Compound & System & Functional & Mean cobalt–carboxyl oxygen bond length [Å] & Average cobalt–hydroxide bond distance [Å] & Co–water bond distance (avg.) [Å] & H-bond count with outer waters (solute as donor) & Hydrogen-bond number NHB (donor: outer waters, acceptor: solute) \\
\hline
aqueous [Co(C2O4)(OH)(H2O)3] & octahedral, singlet, ligand bound by 2 carboxyl O; ligand, in any protonation state: oxalate & B3LYP-D4/C-PCM with 12 explicit outer waters & 1.897 & 1.874 & 1.945 & 5 & 5 \\